DFT results

* Al7BN8 [Cm], Pb on Al's site, an ordered alloy, on the 4b site with 4 N neighbours at a mean 1.90 Å: DD-RSH-CAM (remark: this method missed its lab check) highest stable charge state 1 e